HSE predicts that SrHfSb [I4/mmm] has a lowest optical phonon at the zone centre (negative if imaginary) of 80.84 cm⁻¹.
r²SCAN gives trigonal Li2SrPbBi2 [P-3m1, #164] a formation energy of -0.67 eV per atom.
PET-MAD-S 1.6 (machine-learned potential) predicts that orthorhombic Ta2WCO2 [Amm2, #38] has a volume of 10.9 Å³ per atom.
GGA-PBEsol gives rhombohedral HgPb3Se3Te [R3m, #160] a hole mass (harmonic mean over directions) of 0.413 m_e, a shear modulus (Hill average) of 10.37 GPa, a Young's modulus (Hill average) of 27.34 GPa, an elastic constant C11 of 66.55 GPa and an elastic constant C12 of 47.03 GPa.